Within HSE, the point defect Zn_{Ti} in rutile TiO2 (M_tot = 1 μ_B at q = -1, M_tot = 0 μ_B at q = -2) (remark: one charge is never the lowest (negative U); depends on the cell's size; the host also self-traps holes; such energies were too low in their lab check) is found to have a vertical photoionization energy for hole emission from charge state -1 of 1.81 eV.

A nearest-neighbor Ba_{Hf}–F_{O} pair in m-HfO2 (O site surrounded by 3 Hf atoms averaging 2.08 Å away, m_tot(q = 0) = 1 μB, m_tot(q = -1) = 0 μB) was studied in r²SCAN (remark: one charge is never the lowest (negative U); the host also self-traps holes; such energies were too low in their lab check), where its vertical photoionization energy for hole emission from charge state 0 equals 2.16 eV.

Within HISS, C on O's site in rutile SnO2 in P42/mnm (net spin 1 μB at charge +3 and 0 μB at charge +2) (remark: it has rearranged away from the named sites; the same atoms are lower as another defect; a lower electronic state was found; such values missed their lab check) is found to have an E_abs for electron photoemission to the conduction band from q = +2 (vertical) of 3.89 eV and a vertical photoluminescence energy for hole capture at charge +2 of 0.16 eV.